When Fᵢ in face-centered cubic gold (in the lowest form on its migration path) is calculated with DFT-r2SCAN (remark: the same calculation in PBEsol missed its lab check), the isotropic elastic dipole (positive for lattice expansion) is 17.9 eV.

When Li_{Ni} in CaF2-type nickel disilicide is calculated with DFT-PBEsol (remark: not checked against measurements), the isotropic elastic dipole (positive for lattice expansion) is 4.1 eV.

When Se on Si's site in diamond cubic Si in Fd-3m (in its lowest form at each charge) is calculated with DFT-HSE06, the principal value of the isotropic elastic dipole tensor, P, for q = +1 and E_F = E_VBM (positive = expansive) is 3.2 eV.

We ran DFT-r2SCAN on Zn_{Cu} in fcc copper (remark: the same calculation in PBEsol missed its lab check) and found that its isotropic elastic dipole (positive for lattice expansion) is 1.9 eV.